compound & symmetry & experiment & theory & remark & result \\
\hline
Cr2Bi & I4/mmm & - & PBEsol & doubtful & volumetric mass density 10.47 g/cm³; average nearest-neighbour interatomic distance 2.595 Å; lattice parameter a 3.021 Å; lattice parameter c 10.88 Å; mean Bi-site bond distance (CN = 14) 3.077 Å \\
cubic GaAs & - & shear modulus = 48.7 GPa, Young's modulus = 118 GPa, C11 = 119 GPa (zincblende, 300 K, recommended value), C12 = 53.2 GPa (zincblende, single crystal, pure), C44 = 59.44 GPa (zincblende, single crystal, 298 K, adiabatic) & r2SCAN+D4 & - & G$_{Hill}$ 47.19 GPa; modulus of elasticity (Hill average) 117.1 GPa; C11 119.3 GPa; C12 53.26 GPa; C44 59.97 GPa \\
AlGaHfMoO$_8$ & Cm & - & vdW-DF-C09 & - & average volume per atom 12.4 Å³ per atom \\
SnSi7C8 & Cm & - & PET-OMat-S+D3(BJ) (machine-learned potential) & - & Debye temperature from elastic constants 956.9 K \\